{"formula": "CuAlSnSe4", "sg": "I-4, #82", "xc": "r2SCAN+rVV10", "density [g/cm³]": 5.07, "energy above competing phases [meV/atom]": 11, "cohesive energy [eV/atom]": 3.76}
{"formula": "KFeCr4Se8", "sg": "F-43m, #216", "xc": "r2SCAN", "density [g/cm³]": 4.78, "energy above competing phases [meV/atom]": 152, "cohesive energy [eV/atom]": 3.55}
{"formula": "IrOsO4", "sg": "Pmmm", "xc": "PBEsol", "density [g/cm³]": 11.74, "states at Fermi level [per eV per atom]": 0.44}
{"formula": "HfTa2VO6", "sg": "P1", "case": "no spin", "xc": "PBE", "density [g/cm³]": 8.42, "cohesive energy [eV/atom]": 7.29}
{"formula": "CsNi2OF5", "sg": "I-4m2, #119", "xc": "r2SCAN+U", "density [g/cm³]": 4.62, "energy above competing phases [meV/atom]": 179, "states at Fermi level [per eV per atom]": 0.03}
{"formula": "Co10Ge3O16", "sg": "R-3m, #166", "xc": "r2SCAN", "density [g/cm³]": 6.03, "energy above competing phases [meV/atom]": 34, "cohesive energy [eV/atom]": 4.95}
{"formula": "AuP", "sg": "I4/mmm, #139", "xc": "r2SCAN", "density [g/cm³]": 7.29, "energy above competing phases [meV/atom]": 53, "cohesive energy [eV/atom]": 3.51}
{"formula": "Ca3LaCu", "sg": "Cmcm", "xc": "r2SCAN", "density [g/cm³]": 3.07, "cohesive energy [eV/atom]": 2.82}
{"formula": "NiMnF6", "sg": "Pn-3, #201", "xc": "r2SCAN+U", "density [g/cm³]": 3.88, "energy above competing phases [meV/atom]": 11}
{"formula": "Cu2(OH)3Cl", "sg": "P21/m", "xc": "r2SCAN+rVV10", "density [g/cm³]": 3.69, "energy above competing phases [meV/atom]": 6, "cohesive energy [eV/atom]": 3.74, "experiment": "density = 3.6 g/cm³ (botallackite, approximate)"}
{"formula": "Cs2CuAlCl6", "sg": "C2, #5", "xc": "PBE", "density [g/cm³]": 2.26, "cohesive energy [eV/atom]": 3.32}
{"formula": "Cs3NiO2(O2)2", "sg": "P-1", "xc": "r2SCAN+U", "density [g/cm³]": 4.01, "energy above competing phases [meV/atom]": 14}
{"formula": "aluminum oxyhydroxide", "sg": "R3m, #160", "case": "NM calculation", "xc": "r2SCAN+rVV10", "density [g/cm³]": 3.19, "cohesive energy [eV/atom]": 5.47, "experiment": "AlO(OH) (diaspore, Pnma): density = 3.378 g/cm³ (X-ray)"}
{"formula": "BSO4F", "sg": "Cc, #9", "xc": "PBE", "density [g/cm³]": 2.42, "energy above competing phases [meV/atom]": 3, "cohesive energy [eV/atom]": 5.00}
{"formula": "UPd2Al3", "sg": "P6/mmm, #191", "xc": "PBE", "density [g/cm³]": 8.31, "energy above competing phases [meV/atom]": 75, "cohesive energy [eV/atom]": 4.58, "states at Fermi level [per eV per atom]": 0.94}
{"formula": "AgCuZr2S4", "sg": "C2/m, #12", "xc": "r2SCAN", "density [g/cm³]": 5.51, "energy above competing phases [meV/atom]": 200, "cohesive energy [eV/atom]": 4.90, "states at Fermi level [per eV per atom]": 0.40}
{"formula": "Y2Mo3Si4", "sg": "P21/c, #14", "xc": "PBE", "density [g/cm³]": 6.31, "energy above competing phases [meV/atom]": 5, "cohesive energy [eV/atom]": 5.73, "states at Fermi level [per eV per atom]": 0.40}
{"formula": "Ca2PN3", "sg": "Cmc21", "xc": "r2SCAN", "density [g/cm³]": 3.08, "cohesive energy [eV/atom]": 4.88}
{"formula": "RhAuSn2", "sg": "P-3m1, #164", "xc": "r2SCAN", "density [g/cm³]": 10.80, "energy above competing phases [meV/atom]": -21, "cohesive energy [eV/atom]": 4.18, "states at Fermi level [per eV per atom]": 0.40}
{"formula": "Ba2CuReO6", "sg": "P63mc, #186", "case": "NM calculation", "xc": "r2SCAN", "density [g/cm³]": 7.38, "cohesive energy [eV/atom]": 5.50}
{"formula": "CsCd2AlTe4", "sg": "C2221", "xc": "r2SCAN", "density [g/cm³]": 5.09, "energy above competing phases [meV/atom]": 48, "cohesive energy [eV/atom]": 2.68}
{"formula": "NbCo4Al3Ge", "sg": "R3m", "xc": "r2SCAN", "density [g/cm³]": 6.95, "energy above competing phases [meV/atom]": 142, "cohesive energy [eV/atom]": 4.83, "states at Fermi level [per eV per atom]": 0.44}
{"formula": "lithium indium diselenide", "sg": "Pna21, #33", "xc": "r2SCAN", "density [g/cm³]": 4.39, "energy above competing phases [meV/atom]": -71, "cohesive energy [eV/atom]": 3.31, "experiment": "density = 4.47 g/cm³ (orthorhombic)"}
{"formula": "TiCoPdAl", "sg": "F-43m, #216", "xc": "r2SCAN+rVV10", "density [g/cm³]": 7.25, "cohesive energy [eV/atom]": 5.18, "states at Fermi level [per eV per atom]": 0.391}